Calculated properties

With HISS+SOC, we obtain for the (010) facet of CdCu₂GeS₃Te (Cm, no. 8) (7.9 Å film) an electron affinity of 3.71 eV. With HISS, we obtain for the (111) facet of ReTl₂Cl₆ (Fm3̄m, no. 225) (11.2 Å film) (remark: not the ground state) an electron affinity of 3.92 eV. Calculations on the (101) facet of AlAuS₂ (P4₂/m, no. 84) (8.3 Å film) with WC yield an electron affinity of 3.42 eV. Calculations on the (001) surface of PaCl4 (I41/amd) (7.5 Å film) with HISS yield an electron affinity of 3.71 eV. With HISS+SOC, we obtain for the (0001) surface of hexagonal K3Bi (P63/mmc) (16.3 Å film) an electron affinity of 1.97 eV. With HSEsol, we obtain for the (100) facet of Cs₂TeCl₄Br₂ (I4/mmm, no. 139) (7.5 Å film) an electron affinity of 3.44 eV. Calculations on the (100) surface of Fr2MoOCl5 (I4mm) (10.9 Å film) with DFT-HSE06 yield an electron affinity of 4.12 eV. Calculations on the (101̄1) facet of Bi₂UO₆ (P3̄m1, no. 164) (9.5 Å film) with DFT-PBEsol yield an electron affinity of 4.57 eV.